Calculated properties

According to r²SCAN on HSE06 geometries, the N-N pair (N_O–N_O) in corundum (aluminium oxide) (charge -1, spin 1/2, about C1 symmetry, nucleus: Al with 2 N at 1.84 to 1.99 Å and 4 O at 1.87 to 2.09 Å, 1.99 Å from the atom with the most spin) (remark: the sign means little, as η is near 1) has a quadrupole coupling constant C_Q(²⁷Al) of -8.81 MHz.